Calculated properties

Ni2GaSb (Pmn21), (100) surface, 5.5 Å film by PET-OMat-S (machine-learned potential) → surface energy γ 1.1 J m-2
(11-20) NiAl3 surface (R-3m, no. 166), 5.7-Å-thick slab by MEAM (force field) → surface energy γ 1.1 J m-2